r²SCAN gives the O interstitial in Ti2AlN (P63/mmc) (most stable position, O coordination: 3 Al + 2 Ti) an energy quantum of the softest of the three localised oxygen vibrations with the host held fixed of 48 meV, a ħω_2 of O in the frozen host (ω1 ≤ ω2 ≤ ω3) of 58 meV and a highest vibrational mode energy ħω of O (host atoms fixed) of 58 meV.

r2SCAN ΔSCF gives an O atom (neighbours Ga at 1.93 Å (which has 4 O), In at 2.22 Å (6 O), Zn at 2.22 Å (4 O), In at 2.34 Å (6 O); 3.91 Å from the defect) at an O vacancy (charge +2; the missing O was bonded to 1 In and 2 Ga; nearest metals In at 1.9 Å, Ga at 2.5 Å, Ga at 2.6 Å, Ga at 3.0 Å and Ga at 3.3 Å) in non-crystalline In–Ga–Zn oxide with [In]:[Ga]:[Zn] = 2:3:1 (remark: not checked against measurements; a learned potential made the glass; without the cell's charged background, about 0.2 eV higher per unit of positive charge) a ΔEB(O 1s) with respect to the pristine-film O average of 0.17 eV.

GGA-PBEsol gives the band of the bend of OH bonded to Hf (2 modes per cell) at the reacting site before the step Hf-O-H* + Hf(NMe2)4 → Hf-O-Hf(NMe2)3* + HNMe2 (earlier: HfCl4 binds at O-H and loses Cl as HCl, then H2O replaces the grafted group's Cl with OH, releasing HCl (three times)) on α-cristobalite SiO2(101) surface with 4.9 single silanol groups per nm² (cell covering 1.6 square nanometres) (remark: such values missed their lab check in r2SCAN+rVV10; less sure, as it couples to atoms that were held) a mean harmonic wavenumber weighted by IR intensity of 647 cm-1.

PBEsol on rescaled r2SCAN geometries predicts that the bound Cl–vacancy pair, with the vacancy on the C site, in tungsten carbide (P-6m2) (remark: not checked against measurements; the small cell strains the interstitial, raising its energy) has a common logarithm of the vacancy content per matrix atom that puts half of the Cl in Cl–vacancy complexes at 100 °C of -104.4, a common logarithm of the vacancy content per matrix atom that puts half of the Cl in Cl–vacancy complexes at 400 °C of -57.6 and a common logarithm of the vacancy content per matrix atom that puts half of the Cl in Cl–vacancy complexes at 800 °C of -35.9.

BEEF-vdW on rev-vdW-DF2 geometries predicts that an ordered monolayer of the silanetriol C18H40O3Si (O-H* + R-Si(OH)3 → O-Si(OH)2R* + H2O, R = octadecyl) on hydroxylated m-HfO2(-111) surface, 2.3 terminal OH groups and 2.3 bridging OH groups per nm² (remark: this kind of calculation missed its lab check; the silanes aren't cross-linked; at one density or more, protons moved, so the layer isn't quite the equation's product; at one density or more, includes a rearrangement of the surface) has a grafting density that minimizes the energy per molecule (candidates 2.29 and 4.58) of 2.29 molecules/nm².

PBEsol on HSE06 geometries gives a pair made of an Au substitutional and a Sn substitutional in silicon (charge 0, spin 1/2, about Cs symmetry, nucleus: Sn with 3 Si at 2.54 to 2.55 Å and 1 Au at 2.67 Å, part of the defect, 3.83 Å from the atom with the most spin) (remark: the isotropic part lacks core polarization) a Fermi contact term of the ¹¹⁹Sn hyperfine interaction of 39.8 MHz and an anisotropic ¹¹⁹Sn hyperfine coupling constant b (A∥ = a + 2b) of 8.36 MHz.

r2SCAN-D4//ωB97X-D3(BJ) gives an intermediate of the gas-phase abstraction MoI4 + CH3 → MoI3 + CH3I (quartet, with both the old and the new bonds, off the path) (remark: not checked against measurements) a H(298 K) − ΣH(free reactants, 298 K) of -12.8 kJ/mol.

HSE06 on r2SCAN geometries predicts that a single interstitial Ni atom in a-Si2N2O (cell average, taking the minimum-energy configuration from each cell) (remark: not checked against measurements; a learned potential made the glass; the guest binds to a flaw of the glass in some cells) has a (2+/1+) charge transition level above the VBM of 0.99 eV and a (1+/0) charge transition level above the VBM of 2.22 eV.

r²SCAN predicts that an In atom (with a share of the trapped electrons; neighbours O at 2.13, 2.15, 2.18 and 2.20 Å; nearest metal In at 2.81 Å; 4.08 Å from the defect) at interstitial H (charge -1; as a hydroxyl; nearest metals In at 2.4 Å, In at 2.5 Å, In at 2.6 Å, Zn at 2.6 Å and In at 2.9 Å) in a-In-Zn-O (cation ratio In:Zn = 2:1) (remark: not checked against measurements; a learned potential made the glass; the structure isn't a minimum in HSE06; it may ionize in a larger cell; metals trap two of the electrons, and in HSE06 such forms are almost never as stable as charge +1; includes a lasting rearrangement of the glass; without the cell's charged background, about 0.2 eV higher per unit of positive charge; with the core hole its sign may differ) has an initial-state chemical shift of the In 1s binding energy from its mean in the defect-free film of 0.38 eV and an initial-state ΔBE(In 1s) vs. the same atom without the defect of 0.47 eV.

r2SCAN-D4/SMD//B3LYP-D4 gives the aqueous cleavage of the Si-N bond of SiCl(OH)2-NHSiH3 (a cluster model of nitride with leftover Cl) by HF2⁻ with NH4⁺ (associative reaction path, 1 M etchant as a preformed complex, 3 added explicit waters) (remark: this method missed its lab check; the change with temperature is unreliable; ωB97M-V's Si-N barriers are far below those from measured etch rates) a lg(k/s⁻¹) per bond from Eyring theory at 80 °C and c(preassociated etchant) = 1 mol/L of 5.9.

HSE06 gives the Pt interstitial in Mg3CdTe4 (P-43m) (ordered compound, μi set to the pure elements) (remark: a lower state may be missing; a hybrid suits this metal reservoir poorly; not checked against measurements) a midgap formation energy of 0.87 eV, a favoured charge state with the Fermi energy at the middle of the band gap of 0.00 e, a defect formation energy of the +2 charge state for EF at the valence band edge of 0.18 eV, a defect formation energy of the +1 charge state for EF at the valence band edge of 0.23 eV and a defect formation energy of the 0 charge state for EF at the valence band edge of 0.87 eV.

transition-state theory with Eckart tunneling on PBE0-D3(BJ)//ωB97X-D3(BJ) gives the gas-phase protolysis Ti(CH3)2Cp2 + HCl → Ti(CH3)Cp2Cl + CH4 (remark: the same calculation in ωB97M-V missed its lab check on rates) a log10 k_HPL at 100 °C (k in cm³/molecule/s) of -14.3, a log10 k_HPL at 200 °C (k in cm³/molecule/s) of -14.2, a log10 k_HPL at 300 °C (k in cm³/molecule/s) of -14.2 and a log10 k_HPL at 400 °C (k in cm³/molecule/s) of -14.1.